At the DFT (r2SCAN) level, an oxygen-for-sulfur substitution (O_{S}) (3-fold site) in lacunar spinel V4AlS8 [F-43m] (3.12% O) (remark: doubtful: the cells may be in different spin or electronic states, so their differences needn't come from the stated change) shows a lattice constant a of 9.803 Å, a mean distance from the doped site to its 3 nearest neighbours of 1.948 Å and a change in volume per atom of 5.378 %.
At the rVV10 level, a neutral titanium-on-tellurium antisite (Ti_{Te}) (site 2 of 4) in ordered Hf0.75Ti0.25SeTe [P3m1] (36-atom cell) shows a density of states within about 0.4 eV of the Fermi level of 0.525 states/eV per atom.
According to DFT-PBEsol, the (100) surface of PrRh2Si2 (praseodymium rhodium silicide) [I4/mmm] (6.1 Å film) has a density of states within about 0.2 eV of the Fermi level of 1.813 states/eV per atom, a spin polarisation near the Fermi level of 70.18 % and a largest spin moment on one atom of 2.271 μB.
According to r²SCAN+SOC, the (10-10) surface of Y2Pd6Sb3 (yttrium palladium antimonide) [P-62m] (6.6 Å film) has a work function of 4.15 eV.
According to r²SCAN+SOC, the (110) surface of IrRh2Al3 intermetallic [P4/mmm] (8.4 Å film) has a computed band gap of 0.00 eV.
According to r²SCAN+SOC, the (100) surface of Ti3InN (titanium indium nitride) [C2/m] (8.9 Å film) has a surface energy of 1.68 J/m².
According to HISS, a neutral indium-on-antimony antisite (In_{Sb}) (next to 3 Ga and 1 In) in ordered In0.25Ga0.75As0.25Sb0.75 [R3m] (32-atom cell) has a density of states within about 0.4 eV of the Fermi level of 0.140 states/eV per atom.
At the hybrid DFT (HSE06) level, the (001) surface of CoCu2Al8 intermetallic [C2/m] (9.9 Å film) shows a work function of 3.98 eV.